First-principles data

r2SCAN+rVV10 on r2SCAN geometries run on Au atom inserted into amorphous SiO2, q = +1 e, averaged over the simulation cells (remark: the same calculation in r2SCAN missed its lab check; a learned potential made the glass) finished: Em (10 Å, from lowest-energy site) = 0.99 eV
r²SCAN run on amorphous In-Zn oxide (In:Zn = 1:2), In atom (bonded to 4 O and 2 H; to 4 O without the defect; 1.82 Å from the defect) at an O vacancy holding two H (charge 0; as two H on metals; the missing O was bonded to 1 In and 3 Zn; nearest metals Zn at 1.8 Å, In at 1.8 Å, Zn at 2.2 Å, Zn at 2.7 Å and In at 3.2 Å) (remark: such values missed their lab check, which had only other elements; a learned potential made the glass; the sign means little, as η is near 1) finished: ¹¹⁵In NMR quadrupolar coupling parameter C_Q = 194 MHz, asymmetry ηQ of the quadrupole coupling tensor = 0.99
rev-vdW-DF2 run on CH3CHCH2 adsorbate on the Al/Ru-terminated RuAl(110) facet (remark: this method missed its lab check) finished: adsorbate binding energy (negative = attractive) = -1.37 eV, reaction energy of formation from gaseous CH4 and gaseous H2 = 1.46 eV
PBEsol on r2SCAN geometries run on additional Ir atom in porous low-k organosilicate (SiCOH) containing two CH3 groups for every three Si, ground-state site in each structural model, averaged over models (remark: not checked against measurements; the glass is a bond-switching model; inside a band) finished: double donor level (2+/+) above Ev = -0.80 eV
transition-state theory on RPBE//r2SCAN+rVV10 run on bare (111) facet of bixbyite-structured In2O3, ligand transfer O* + SOBr2 → O-SOBr* + Br*, which hands Br to a top In atom (originally bonded to 5 O), 1.78 nm^2 surface supercell (remark: not checked against measurements; the barrier may be largely the molecule's release from another site) finished: common logarithm of the reaction frequency per free site in s⁻¹ at 150 °C, gas supplied at 1 Torr = -6.4, common logarithm of the reaction frequency per free site in s⁻¹ at 250 °C, gas supplied at 1 Torr = -5.2, common logarithm of the reaction frequency per free site in s⁻¹ at 350 °C, gas supplied at 1 Torr = -4.3
rev-vdW-DF2//r2SCAN+rVV10 run on Si2H6 adsorbed on α-cristobalite SiO2(101) with 4.9 F per nm², coverage 0.61 per nm², intact (remark: not checked against measurements) finished: electronic adsorption energy ΔE_ads, exothermic negative = -0.28 eV
LAK on r2SCAN geometries run on heavily aluminum-doped ZnTe (F-43m, 1.1×10²¹ dopant atoms/cm³ on 6.25% of the zinc sites), periodically repeated neutral impurity, at the pure host's r2SCAN+rVV10 lattice constants, SOC not included (remark: not checked against measurements; the sampled k-points may miss some valleys) finished: Fermi energy EF above the conduction-band minimum (CBM) = 0.533 eV
ωB97M-V//r2SCAN+rVV10 run on N2H4 on hydroxyl-covered β-Ga2O3(010), terminal OH density 5.8 nm⁻², bridging OH density 5.8 nm⁻², 0.73 intact molecules per nm² (remark: not checked against measurements) finished: electronic adsorption energy ΔE_ads, exothermic negative = -1.49 eV
PBE0-D3(BJ) on r2SCAN+rVV10 geometries run on amorphous GeS2, reaction S-S + NH3 → S-NH2 + H-S of one molecule with one S-S bond, at one 2.06 Å bond picked as typical, with the attacked S bonded to 1 S and 1 Ge, and the leaving S to 1 S and 1 Ge at an angle of 94° to the bond (remark: a learned potential made the glass) finished: calculated E_LUMO − E_HOMO at Γ for the starting cell without the molecule = 2.72 eV, calculated reactant-state energy gap of the cell at the Gamma point (molecule alongside) = 2.84 eV, calculated Γ-point band gap of the product supercell = 2.87 eV
r2SCAN+rVV10 run on Si2H6 bound to hydroxylated monoclinic HfO2(001), areal density of bridging OH 7.6/nm², 0.95 intact molecules per nm² (remark: not checked against measurements) finished: electronic adsorption energy ΔE_ads, exothermic negative = -0.50 eV
r²SCAN run on O-vacancy–F complex near the interface of SiO2 on Si0.5Ge0.5(001) at its own relaxed lattice constant, within non-crystalline SiO2, 0.0 Å from interface no. 1 (remark: one site in one model; a metastable level in HSE06; its depth differs with its charge; the same calculation in HSE06 missed its lab check) finished: +1/0 trap level above the Si0.5Ge0.5 valence band edge = 0.26 eV, 0/-1 trap level above the Si0.5Ge0.5 valence band edge = 0.31 eV
HSE06 ΔSCF on r2SCAN geometries run on amorphous In-Ga-Zn oxide (In:Ga:Zn = 1:1:2), Ga atom (neighbours O at 1.82, 1.83, 1.85 and 1.85 Å; nearest metal Zn at 2.99 Å), defect-free, quenched sample 8 (remark: not checked against measurements; a learned potential made the glass) finished: Ga 2p binding energy relative to the average for gallium in the defect-free film = -0.28 eV
RPBE//rev-vdW-DF2 run on bond scission in adsorbed SiBr2I2 yielding SiBr2I* + I* on the Si/Ti-terminated (131) plane of the C54 polymorph of TiSi2 (Miller indices for a < b < c) (remark: it probably has a faster way to split; a reactant or product has no intact minimum; further bonds break past the saddle) finished: transition-state energy relative to the gas-phase reactant = -1.01 eV
r²SCAN run on a-In-Zn-O (cation ratio In:Zn = 1:1), O atom (bonded to 1 In and 3 Zn; 3.33 Å from the defect) at interstitial H (charge -1; as a hydroxyl; nearest metals Zn at 2.4 Å, Zn at 2.5 Å, Zn at 2.6 Å, Zn at 2.8 Å and In at 3.3 Å) (remark: not checked against measurements; a learned potential made the glass; it may ionize in a larger cell; metals trap two of the electrons, and in HSE06 such forms are almost never as stable as charge +1; without the cell's charged background, about 0.2 eV higher per unit of positive charge; with the core hole its sign may differ) finished: initial-state ΔBE(O 1s) vs. the O mean in the defect-free film = -0.41 eV, initial-state contribution to the O 1s binding energy shift, referenced to the same atom with no defect present = 0.00 eV
RPBE//rev-vdW-DF2 run on the reaction CH3CH(CH3)OH* → CH3CH(CH3)O* + H* on Ru(0001) precovered with 11.8 F per nm², 1.02 nm² cell finished: activation energy (Ea) relative to the adsorbed reactant state = 2.21 eV, transition-state energy relative to the gas-phase reactant = 1.78 eV, transition-state energy relative to that on the clean surface, both referenced to the gas phase = 0.94 eV
RPBE at r2SCAN's lattice run on alpha-aluminum oxide in R-3c, Mg substituting for Al paired with N substituting for O (MgAl–NO), defect charge +2, C1 point symmetry finished: average distance between the defect N atom and 2 neighboring O atoms = 1.503 Å, minimum Mg-O bond distance at the defect site = 1.863 Å
r2SCAN with semicore states run on a-In-Ga-O (cation ratio In:Ga = 2:1), Ga atom (bonded to 4 O at 1.84 to 1.89 Å), pristine, quenched model 3 (remark: such values missed their lab check; a learned potential made the glass) finished: ⁷¹Ga quadrupole coupling constant (C_Q) = -11.1 MHz
transition-state theory on ωB97M-V//r2SCAN+rVV10 run on amorphous HfF4, ligand transfer F* + B(CH3)3 → CH3* + BF(CH3)2, which hands CH3 to a top Hf atom (originally bonded to 6 F), 1.39 nm² cell (remark: r2SCAN+rVV10 missed its lab check on barriers; a lower path may exist; one site of one small amorphous model; the products lie above the transition state) finished: common logarithm of the reaction frequency per free site in s⁻¹ at 150 °C, gas supplied at 1 Torr = -3.6, common logarithm of the reaction frequency per free site in s⁻¹ at 250 °C, gas supplied at 1 Torr = -3.1, common logarithm of the reaction frequency per free site in s⁻¹ at 350 °C, gas supplied at 1 Torr = -2.7, log10 of the unimolecular rate constant in s⁻¹ at 150 °C, adsorbed state to transition state = 4.0, log10 of the unimolecular rate constant in s⁻¹ at 250 °C, adsorbed state to transition state = 5.3, log10 of the unimolecular rate constant in s⁻¹ at 350 °C, adsorbed state to transition state = 6.2
PBEsol on r2SCAN geometries run on Li on Ni's site in amorphous Ni50Ta50, mean over sites (remark: the same calculation in r2SCAN missed its lab check; a learned potential made the glass; some hops end in hardly any well; only 2 sites gave a value; sites were chosen for an easy hop of the host's atom) finished: activation energy of the vacancy hop relative to that of Ni itself (difference in barriers minus vacancy binding) = -0.12 eV
RPBE on r2SCAN geometries run on tetragonal MoSi2 (molybdenum disilicide) in I4/mmm, Rh substituting for Mo (RhMo), chemical potentials bounded by the elemental phases or spontaneous vacancy formation, competing compounds not considered (remark: not checked against measurements; may not be converged with the cell's size) finished: heat of solution of bulk rhodium at the Mo-rich limit = 1.01 eV, heat of solution of bulk rhodium at the Si-rich limit = -0.37 eV
r²SCAN run on amorphous indium gallium zinc oxide with an atomic ratio of In:Ga:Zn = 2:3:1, O atom (bonded to 1 In, 1 Ga and 1 Zn; 3.25 Å from the defect) at an O vacancy with one H 2.6 Å away (charge -1; as H on metal; the missing O was bonded to 3 In; the metals nearest to the vacant site are In at 1.5 Å, In at 2.0 Å, In at 2.3 Å, Ga at 3.1 Å and Zn at 3.2 Å) (remark: not checked against measurements; a learned potential made the glass; metals trap two of the electrons, and in HSE06 such forms are almost never as stable as charge +1; without the cell's charged background, about 0.2 eV higher per unit of positive charge; with the core hole its sign may differ) finished: initial-state ΔBE(O 1s) vs. the O mean in the defect-free film = -0.06 eV, initial-state contribution to the O 1s binding energy shift, referenced to the same atom with no defect present = 0.09 eV
binary-encounter-Bethe (BEB) theory on Hartree-Fock orbitals with an ωB97M-V threshold run on gaseous PdMe2(PMe3), name: dimethyl(trimethylphosphine)palladium (remark: not checked against measurements) finished: total electron-impact ionization cross section Q_ion(8 eV) = 0.117 Å², total electron-impact ionization cross section Q_ion(10 eV) = 0.713 Å², total electron-impact ionization cross section Q_ion(12 eV) = 1.62 Å², total electron-impact ionization cross section Q_ion(15 eV) = 3.88 Å², total electron-impact ionization cross section Q_ion(20 eV) = 9.13 Å², total electron-impact ionization cross section Q_ion(30 eV) = 16.7 Å²
GGA-PBEsol run on cubic CoFe (equiatomic iron-cobalt) in Pm-3m, under (110)[001] shear, all other stress components relaxed finished: total magnetic moment per 2-atom cell at 17.5% shear strain = 4.48 μB
PBEsol on HSE06 geometries run on ordered Hf0.5Zr0.5O2 in Pc, Al substituting for Zr paired with N substituting for O (AlZr–NO), polar orthorhombic phase, Hf and Zr in alternate (001) planes, charge +1, spin 1/2, on the O site with 1 Hf and 2 Zr at a mean 2.11 Å, about C1 symmetry, nucleus: O with 1 N at 1.41 Å, 1 Zr at 2.16 Å and 1 Hf at 2.26 Å, 1.41 Å from the atom with the most spin finished: Fermi contact hyperfine coupling a_iso of ¹⁷O = -2.28 MHz, ¹⁷O dipolar hyperfine coupling T (A∥ = a_iso + 2T) = -20.0 MHz, nuclear quadrupole coupling constant of ¹⁷O = -10.9 MHz, local spin population from Voronoi analysis = 0.113 electrons